Calculated properties

Crystal & Space group & System & Method & Remark & Result \\
\hline
HfTiW2Mo2 & Imm2 & - & WC & - & density of states within about 0.2 eV of the Fermi level 0.492 states/eV per atom \\
Pr2CuO4 & I4/mmm & - & revTPSS & - & calculated band gap 0.00 eV \\
Ba$_2$AlTaO$_6$ & P4/mmm, No. 123 & - & DFT (r2SCAN) & - & bulk modulus 174 GPa \\
Ba$_2$SrZr$_2$Nb$_2$O$_{12}$ & R$\bar{3}$m, No. 166 & - & SevenNet-0+D3(BJ) (machine-learned potential) & - & formation energy -3.07 eV/atom \\
Hg4TeSeS2 & Cm & - & DFT (PBEsol) & - & volume 28.5 Å³/atom \\
W$_2$MoReTe$_8$ & Pm, No. 6 & - & DFT (LDA) & - & volume 24.7 Å³/atom \\
Al4Te2SeS & P3m1 & -3% biaxial strain in the (0001) plane & PBE+D3(BJ) & - & lowest optical phonon at the zone centre (negative if imaginary) 20.77 cm⁻¹ \\
ordered Sn$_{0.25}$Ge$_{0.75}$ & P$\bar{4}$m2, No. 115 & +2% (110) biaxial strain & DFT (r2SCAN) & - & density of states within about 0.2 eV of the Fermi level 0.036 states/eV per atom; energy relative to the unstrained cell 6.852 meV/atom; mean in-plane stress, positive in tension 2.101 GPa \\
TaRuCoAl & P4mm, No. 99 & - & DFT (PBEsol) & - & elastic Debye temperature 407.5 K \\
Al4PSb2As & Pmm2 & at 4 GPa & DFT (PBEsol) & - & lowest optical phonon at the zone centre (negative if imaginary) 55.02 cm⁻¹ \\
ordered LiTa$_{0.5}$Nb$_{0.5}$O$_3$ & R3, No. 146 & R3-type order, 40% pairs of dissimilar atoms & HSE06@PBE & - & calculated band gap 4.30 eV \\
ordered Cs$_{0.5}$K$_{0.5}$GeBr$_3$ & Pm, No. 6 & - & DFT (PBEsol) & doubtful & hole mass (harmonic mean over directions) 2.016 m_e \\